DFT (PBEsol) run on tetragonal strontium rhodium cobalt nitride Sr2RhCoN in P4/mmm, No. 123 (remark: without LO-TO splitting) finished: highest-frequency Γ mode without LO–TO splitting = 803 cm-1